DFT results

With vdW-DF3-opt2, we obtain for tetragonal Pb2ClF5 (I4mm, #107) (remark: doubtful: it includes the strain energy of another functional's geometry) an energy of mixing from PbF3 and PbCl3 in the Fm-3m structure of -6.443 meV/atom.

Calculations on PbCl2F (I4/mmm) with vdW-DF3-opt2 (remark: doubtful: it includes the strain energy of another functional's geometry) yield an energy of mixing from PbF3 and PbCl3 in the Fm-3m structure of -11.60 meV/atom.